## Li2VNbO6 in No. 83
SevenNet-l3i5 (machine-learned potential) results
bulk modulus: 142 GPa

## In7AlP3Sb5 in No. 156
PET-OMat-S (machine-learned potential) results
shear modulus (Hill average): 19.33 GPa
Young's modulus (Hill average): 50.38 GPa
elastic constant C11: 67.64 GPa
elastic constant C12: 31.47 GPa
elastic constant C13: 24.85 GPa
elastic constant C33: 87.20 GPa